Computed values

rhombohedral NaInSe2(11-20) grown on rhombohedral RbTmS2(10-14), fit 2 was studied in r2SCAN+rVV10 with HSE06 band edges (remark: 4f levels left out), where its valence band offset of NaInSe2 with respect to RbTmS2 equals -0.168 eV and its conduction band offset of NaInSe2 with respect to RbTmS2 equals -1.57 eV. P42/mnm RuO2(110) on Fm-3m CdF2(110), fit 2 was studied in r2SCAN+rVV10, where its shortest distance across the interface equals 2.06 Å and its interfacial dipole energy equals 1.26 eV. Pnnm Pd2B(010) on P42/mnm ZnSb2O6(100) was studied in r2SCAN+rVV10, where its shortest distance across the interface equals 1.33 Å and its interfacial dipole energy equals -1.84 eV. Within r2SCAN+rVV10 with HSE06 band edges, F-43m CdS(110) on P42/nmc Zn3P2(100), fit 2 is found to have a valence band offset of CdS with respect to Zn3P2 of -1.55 eV and a conduction band offset of CdS with respect to Zn3P2 of -0.607 eV. a film of tetragonal ZnF2(110) on trirutile Bi2MgO6(110), fit 2 was studied in r2SCAN+rVV10, where its interfacial work of separation equals 1.83 J/m2, its shortest distance across the interface equals 1.93 Å and its interfacial dipole energy equals 0.121 eV. Within HSE06 with spin–orbit coupling, In0.4375Ga0.5625As/In0.875Ga0.125P on In0.375Al0.625As(001) is found to have a conduction band offset of In0.875Ga0.125P with respect to In0.4375Ga0.5625As of 0.282 eV, a valence band offset of In0.4375Ga0.5625As with respect to In0.875Ga0.125P of 0.447 eV, a calculated band gap Eg of In0.4375Ga0.5625As of 0.719 eV and a calculated band gap Eg of In0.875Ga0.125P of 1.45 eV. Cmcm NiB(010) on P42/mnm SnO2(110) was studied in r2SCAN+rVV10 (remark: this method failed a lab check: work of separation), where its interfacial work of separation equals 1.24 J/m2. Within DFT-r2SCAN, Y2Ti2Cu2O in I4/mmm, No. 139 is found to have a density ρ of 5.78 g/cm3, a formation energy with respect to competing phases of 34 meV/atom, a cohesive energy of 5.05 eV per atom and a N(EF) of 0.15 per eV per atom.